compound	symmetry	system	functional	result
ZrTaB4	P6/mmm	no spin	r²SCAN	density 9.03 g/cm³; cohesive energy 7.28 eV/atom; states at Fermi level 0.171 per eV per atom
LiCu₂VS₄	No. 111	-	r²SCAN	magnetic moment 0.00 μB per atom
ScHf₄C₆	No. 139	-	r²SCAN	magnetic moment 0.00 μB per atom
La₂TaNbO₂N₄	No. 1	(110)-oriented surface	r²SCAN	surface energy 1.42 J/m²